VTa2NbC4 (Pmm2) (-1.5% uniaxial strain along [100]) was studied in DFT (r2SCAN), where its volume per atom equals 11 Å³ per atom.
AlTaO4 (aluminium tantalate) (C2/c) (+2.25% isotropic strain within the (001) plane) was studied in SevenNet-0 (machine-learned potential), where its strain-induced change in total energy equals 2.471 meV atom⁻¹ and its average in-plane stress (σ_xx + σ_yy)/2 (tensile > 0) equals -0.979 GPa.
Within DFT (r2SCAN), B2 HfOs (+1% isotropic strain within the (111) plane) is found to have a N(E) within ~0.2 eV of E_F of 0.128 states/eV per atom.
Within DFT (r2SCAN), YSc4GaN6 (Cmmm) (-0.8% isotropic strain within the (010) plane) is found to have a strain-induced change in total energy of 1.908 meV atom⁻¹ and an average in-plane stress (σ_xx + σ_yy)/2 (tensile > 0) of -3.328 GPa.
cubic double perovskite Sr2AlSbO6 (at p = 20 GPa) was studied in DFT-PBE, where its average electron effective mass equals 0.35 m₀.
InScO3 (R-3) (at the lattice parameters of InGaO3) was studied in DFT-PBEsol, where its static dielectric constant ε_0 equals 13.
Within revPBE, CoPdPt2Ge2Si2 (I4mm) (+1.5% biaxial strain in the (001) plane, other dimensions held) is found to have a N(E) within ~0.2 eV of E_F of 0.239 states/eV per atom, a strain-induced change in total energy of 6.093 meV atom⁻¹ and an average in-plane stress (σ_xx + σ_yy)/2 (tensile > 0) of 4.246 GPa.
Within DFT-PBEsol, K2NiF4-type distrontium stannate (I4/mmm) is found to have a volume per atom of 15 Å³ per atom.